First-principles data

When the (001) surface of AgCuZnSnTe4 [I-4] (ending in half a plane of Te over AgCu) is calculated with r²SCAN+rVV10, the work function Φ is 5.12 eV.